Computed values

bare W(110) slab, WCl5 adsorbed on a full inhibitor layer of aniline (bound by aniline → C6H6N* + ½ H2; 2.7 per nm²), less one molecule per cell,, in-plane cell area 1.48 nm² by r2SCAN+rVV10 (remark: not checked against measurements) -> molecular ΔE_ads (negative for binding) -5.02 eV
bare Mo(110) slab, AlCl3 adsorbed on a full inhibitor layer of butanethiol (bound by BuSH → C4H9S* + ½ H2; 5.9 per nm²), in-plane cell area 1.54 nm² by r2SCAN+rVV10 (remark: not checked against measurements) -> molecular ΔE_ads (negative for binding) -0.52 eV
amorphous HfO2 with 6.7 OH per nm², reaction O-H* + Hf(NMe2)4 → O-Hf(NMe2)3* + HNMe2 (Hf(NMe2)4 = tetrakis(dimethylamido)hafnium) at a full inhibitor layer of 1,2-ethanedithiol (bound by ethanedithiol + OH* → C2H5S2* + H2O; 3.3 per nm²), 1.19 nm² cell by ωB97M-V//r2SCAN+rVV10 (remark: not checked against measurements; from a constrained structure, not a true saddle; one patch of a glass that a learned potential made) -> transition-state energy relative to the separated reactants 0.65 eV, activation energy from the adsorbed state 1.66 eV, increase in TS energy caused by the inhibitor, relative to the uninhibited surface, each at its best site 2.78 eV
Si(100)-(2×1), with one H on each dimer atom, carrying the product of Ru(PhEt)(Et-chd) → Ru(PhEt)* + Et-chd, reaction RuH(PhEt)* + H2 → RuH2(PhEt·H)*, 1.18 nm² cell, gas at 10 Pa by transition-state theory on HSE06-D3(BJ)//r2SCAN+rVV10 (remark: not checked against measurements; a lower path may exist; the precursor's own reaction is doubtful; with estimated vibrations) -> log10 of the rate constant from the adsorbed state in s⁻¹ at 250 °C 0.0
TiN(111) with θ(O) = 1 at the next N sites and θ(H) = 1/3 on top of the O, reaction O-[C6H11]* + HfCl4 → O-HfCl3* + [C6H11]Cl at a full inhibitor layer of 3-hexyne (bound by hexyne + H* → C6H11*; 3.1 per nm²), less one molecule per cell,, in-plane cell area 1.62 nm² by r2SCAN+rVV10 (remark: not checked against measurements; from a constrained structure, not a true saddle) -> transition-state energy relative to the separated reactants 3.16 eV, activation energy from the adsorbed state 3.73 eV
bare Cu(111) slab, reaction Ru(EtCp)2 → C14H17Ru* + H* (by C-H scission; Ru(EtCp)2 = bis(ethylcyclopentadienyl)ruthenium) at a full inhibitor layer of butylsilane (bound by SiH3(nBu) → SiC4H11* + ½ H2; 6.1 per nm²), less one molecule per cell,, in-plane cell area 1.48 nm² by rev-vdW-DF2//r2SCAN+rVV10 (remark: not checked against measurements; an unconfirmed saddle) -> transition-state energy relative to the separated reactants 2.30 eV, activation energy from the adsorbed state 3.05 eV, increase in TS energy caused by the inhibitor, relative to the uninhibited surface, each at its best site 1.96 eV
hydroxylated hexagonal La2O3(0001) (10.0 OH/nm²), reaction MoCl5 → MoCl4* + Cl* at a full inhibitor layer of aniline (bound by aniline + OH* → C6H6N* + H2O; 3.3 per nm²), less one molecule per cell,, in-plane cell area 1.20 nm², pressure of the gas 10 Pa by transition-state theory on optB88-vdW//r2SCAN+rVV10 (remark: not checked against measurements; a product has no bond to the surface, and might desorb; a surface atom is drawn up, over an unknown barrier; from a constrained structure, not a true saddle; other bonds change too; the adsorbed precursor is ionized, so this holds only at about one per cell; the slab has a lower form; the surface has many forms, and lower ones may exist; with estimated vibrations) -> log₁₀ of the net reaction rate per surface site (s⁻¹) at 250 °C, side reactions ignored 4.1, log₁₀ of the net reaction rate per surface site (s⁻¹) at 400 °C, side reactions ignored 4.1, log₁₀ of the net reaction rate per surface site (s⁻¹) at 550 °C, side reactions ignored 4.0
a-Si3N4 surface bearing 4.3 NH2 groups and 4.3 NH groups per nm², reaction [C8H17O3P]H* + Hf(NMe2)4 → [C8H17O3P]Hf(NMe2)3* + HNMe2 (Hf(NMe2)4 = tetrakis(dimethylamido)hafnium) at a full inhibitor layer of octylphosphonic acid (bound by OctPO3H2 + NH2* → PC8H18O3* + NH3; 4.3 per nm²), less one molecule per cell,, in-plane cell area 1.16 nm² by rev-vdW-DF2//r2SCAN+rVV10 (remark: not checked against measurements; from a constrained structure, not a true saddle; its edge-sharing tetrahedra may be unusually reactive; one patch of a glass that a learned potential made; the reference layer relaxed to a lower form; the slab has a lower form) -> transition-state energy relative to the separated reactants 0.83 eV, activation energy from the adsorbed state 1.44 eV
bare Co(0001) slab, reaction [C4H7O]* + MoCl5 → Cl* + [C4H7O]MoCl4* at a full inhibitor layer of butanal (bound by butanal → C4H7O* + ½ H2; 6.1 per nm²), less one molecule per cell,, in-plane cell area 1.47 nm², pressure of the gas 10 Pa by transition-state theory on r2SCAN+rVV10 (remark: not checked against measurements; from a constrained structure, not a true saddle; the adsorbed precursor is ionized, so this holds only at about one per cell; the reference layer relaxed to a lower form; the top may be a constrained point on the way into the layer; with estimated vibrations) -> log10(A / s⁻¹) for the reaction from the adsorbed state at 400 °C 12.2, log10 of the rate constant from the adsorbed state in s⁻¹ at 400 °C 8.8
bare Ru(0001) slab, reaction [C4H10O3P]H* + HfCl4 → [C4H10O3P]HfCl3* + HCl at a full inhibitor layer of butylphosphonic acid (bound by BuPO3H2 → PC4H10O3* + ½ H2; 5.7 per nm²), less one molecule per cell,, in-plane cell area 1.57 nm², pressure of the gas 10 Pa by transition-state theory on optB88-vdW//r2SCAN+rVV10 (remark: not checked against measurements; a higher saddle may lie on the way; from a constrained structure, not a true saddle; the reference layer relaxed to a lower form; the top may be a constrained point on the way into the layer; with estimated vibrations) -> Arrhenius activation energy at 250 °C, relative to the adsorbed state 1.33 eV, log10 of the rate constant from the adsorbed state in s⁻¹ at 250 °C -0.5, log10 k_r (reverse reaction, k_r in s⁻¹) at 250 °C -13.6, decadic logarithm of the reaction probability per incident molecule at 250 °C -13.5
bare Ir(111) slab, MoO2Cl2 adsorbed on a full inhibitor layer of (dimethylamino)trimethylsilane (bound by SiMe3(NMe2) → SiC5H14N* + ½ H2; 1.9 per nm²), in-plane cell area 1.59 nm² by rev-vdW-DF2//r2SCAN+rVV10 (remark: not checked against measurements) -> molecular ΔE_ads (negative for binding) -0.59 eV
dried amorphous SiO2, with strained, exposed Si and 1.4 free OH per nm², bis(ethylcyclopentadienyl)ruthenium adsorbed on a full inhibitor layer of butanethiol (bound by BuSH → C4H9S* + H*; 0.7 per nm²), 1.45 nm² cell by transition-state theory on ωB97M-V//r2SCAN+rVV10 (remark: not checked against measurements; one patch of a glass that a learned potential made; the slab has a lower form; with estimated vibrations) -> Arrhenius E_a for molecular desorption at 250 °C 0.95 eV, log10[k_des,mol (s⁻¹)] at 150 °C 6.8, log10[k_des,mol (s⁻¹)] at 250 °C 9.0, log10[k_des,mol (s⁻¹)] at 350 °C 10.5
a-Ta2O5 (4.7 OH/nm²), reaction O-H* + Ru(cymene)(chd) → O-Ru(chd)(cymene·H)* (Ru(cymene)(chd) = (1,3-cyclohexadiene)(p-cymene)ruthenium), in-plane cell area 1.27 nm² by optB88-vdW//r2SCAN+rVV10 (remark: not checked against measurements; one patch of a glass that a learned potential made; the slab has a lower form) -> energy of the adsorbed products relative to the separated reactants -0.79 eV
disordered RuO2/Ru(0001) with 3.8 OH nm⁻², a stand-in for ruthenium's native oxide, reaction C3H9Si* + H2O → C3H10OSi + H* at a full inhibitor layer of (dimethylamino)trimethylsilane (bound by SiMe3(NMe2) + H* → SiC3H9* + C2H7N; 2.5 per nm²), in-plane cell area 1.57 nm² by RPBE//r2SCAN+rVV10 (remark: r2SCAN+rVV10 missed its lab check on layers' densities and losses; a higher saddle may lie on the way; a lower path may exist; its electronic state is in doubt; one patch of a glass that a learned potential made) -> activation energy from the adsorbed state 1.94 eV, transition-state energy relative to the separated reactants 1.75 eV
Si0.5Ge0.5(100)(2×1) at 1 ML H coverage (one H on each dimer atom), reaction Si-H* + B2H6 → Si-B2H5* + H2, in-plane cell area 1.22 nm² by optB88-vdW//r2SCAN+rVV10 (remark: not checked against measurements; one random arrangement of the alloy) -> energy of the adsorbed products relative to the separated reactants -0.15 eV, overall reaction energy, separated reactants to separated products -0.09 eV, energy cost of desorbing the volatile by-product 0.07 eV
amorphous TiO2 with 4.1 OH per nm², carrying the product of O-H* + Ru(chd)(CO)3 → O-Ru(CO)3(chd·H)*, H2 adsorbed, in-plane cell area 1.46 nm², pressure of the gas 10 Pa by transition-state theory on ωB97M-V//r2SCAN+rVV10 (remark: not checked against measurements; one patch of a glass that a learned potential made) -> log10 θ_mol,eq (fractional, non-reactive) at 250 °C -8.2
bare Si-Co-Si-terminated CoSi2(111) surface, HfCl4 adsorbed on a full inhibitor layer of butanethiol (bound by BuSH → C4H9S* + H*; 3.6 per nm²), less one molecule per cell,, in-plane cell area 1.10 nm², pressure of the gas 10 Pa by transition-state theory on r2SCAN+rVV10 (remark: not checked against measurements; with estimated vibrations) -> log10 θ_mol,eq (fractional, non-reactive) at 250 °C -7.2
unpassivated (010)-oriented NiSi (Pnma axes, with b the smallest lattice constant), reaction MoO2Cl2 → MoO2Cl* + Cl*, in-plane cell area 1.13 nm², pressure of the gas 10 Pa by transition-state theory on rev-vdW-DF2//r2SCAN+rVV10 (remark: this method missed its lab check on sticking probabilities; a higher saddle may lie on the way; a structure isn't fully relaxed; includes a rearrangement of the surface; its electronic state is in doubt; the adsorbed molecule has a nearly broken bond; the path was followed in a higher electronic state; the saddle may be that of another motion; the slab has a lower form) -> Arrhenius activation energy at 250 °C, relative to the adsorbed state 1.35 eV, log10 of the rate constant from the adsorbed state in s⁻¹ at 250 °C -0.5, log10(r_fwd / s⁻¹) per site at 250 °C, reverse reaction neglected -0.5
rutile SnO2(110) with 4.7 nm⁻² terminal OH and 4.7 nm⁻² bridging OH, reaction O-H* + MoF6 → O-MoF5* + HF, in-plane cell area 1.29 nm² by optB88-vdW//r2SCAN+rVV10 (remark: r2SCAN+rVV10 missed its lab check on barriers; a lower path may exist; a proton moves first, over the path's highest saddle; includes a surface proton's move; other bonds change too; sensitive to the slab's thickness) -> activation energy from the adsorbed state 0.24 eV
a-Al2O3 (7.2 OH/nm²), reaction O-H* + MoO2(acac)2 → O-MoO2(acac)* + Hacac (MoO2(acac)2 = bis(acetylacetonato)dioxomolybdenum) at a full inhibitor layer of acetic acid (bound by AcOH + OH* → C2H3O2* + H2O; 5.4 per nm²), in-plane cell area 1.11 nm² by rev-vdW-DF2//r2SCAN+rVV10 (remark: not checked against measurements; crowded by its periodic images; one patch of a glass that a learned potential made; the inhibitors move aside, over an unknown barrier; the reference layer relaxed to a lower form; the slab has a lower form) -> activation energy from the adsorbed state 2.74 eV
H-terminated Ge(100)-(2×1) (one H per dimer atom) vs. a-SiO2 (4.1 OH/nm²), initial uptake of AsH3 with no inhibitor, precursor partial pressure 10 Pa by transition-state theory on rev-vdW-DF2//r2SCAN+rVV10 (no better than guessing on published processes) (remark: this method missed its lab check on sticking probabilities; first steps on ideal surfaces, not a film's selectivity; one patch of a glass that a learned potential made; the limits are for a further step that takes 1 s or no time; the slab has a lower form; this approach missed its lab check on selectivity; uptake on H-terminated Ge may be too low) -> lower bound on log10 of the uptake rate on hydrogen-terminated germanium relative to SiO2 at 400 °C 3.0, lower bound on log10 of the uptake rate on hydrogen-terminated germanium relative to SiO2 at 500 °C 2.7, lower bound on log10 of the uptake rate on hydrogen-terminated germanium relative to SiO2 at 600 °C 2.4, upper-bound log10 relative uptake rate on H-passivated Ge with respect to SiO2 at 400 °C 5.7, upper-bound log10 relative uptake rate on H-passivated Ge with respect to SiO2 at 500 °C 5.1, upper-bound log10 relative uptake rate on H-passivated Ge with respect to SiO2 at 600 °C 4.5
wurtzite CoO(0001) with 5.7 bridging OH per nm² (a model of cobalt's native oxide), carrying the product of O-H* + Mo(NtBu)2(NMe2)2 → O-Mo(NtBu)2(NMe2)* + HNMe2, reaction Mo(NtBu)2(NMe2)* + H2 → MoH(NtBu)2* + HNMe2, in-plane cell area 1.40 nm², pressure of the gas 10 Pa by transition-state theory on r2SCAN+rVV10 (remark: not checked against measurements; the reference surface relaxed to a lower form; with estimated vibrations) -> log₁₀ of the net reaction rate per surface site (s⁻¹) at 150 °C, side reactions ignored -10.6, log₁₀ of the net reaction rate per surface site (s⁻¹) at 250 °C, side reactions ignored -8.0, log₁₀ of the net reaction rate per surface site (s⁻¹) at 350 °C, side reactions ignored -6.3, log₁₀ of the net reaction rate per surface site (s⁻¹) at 450 °C, side reactions ignored -5.0
amorphous WO3 with 4.1 OH per nm² (a model of tungsten's native oxide), carrying the product of O-H* + Ru(acac)2(CO)2 → O-Ru(acac)(CO)2* + Hacac, reaction Ru(acac)(CO)2* + H2 → RuH(CO)2* + Hacac, in-plane cell area 1.46 nm², pressure of the gas 10 Pa by transition-state theory on ωB97M-V//r2SCAN+rVV10 (remark: not checked against measurements; a lower path may exist; one patch of a glass that a learned potential made; the precursor's own reaction is doubtful) -> Arrhenius activation energy at 250 °C, relative to the adsorbed state 1.35 eV, log10 of the rate constant from the adsorbed state in s⁻¹ at 250 °C -2.4, log10 k_r (reverse reaction, k_r in s⁻¹) at 250 °C 0.6, decadic logarithm of the reaction probability per incident molecule at 250 °C -15.8
distorted cubic TaN(100), bare, MoCl5 adsorbed on a full inhibitor layer of 3-hexyne (bound by hexyne → C6H9* + ½ H2; 3.2 per nm²), less one molecule per cell,, in-plane cell area 1.54 nm², pressure of the gas 10 Pa by transition-state theory on optB88-vdW//r2SCAN+rVV10 (remark: not checked against measurements; its electronic state is in doubt; the ideal slab's distortion is peculiar to this cell; with estimated vibrations) -> log10 θ_mol,eq (fractional, non-reactive) at 400 °C 0.0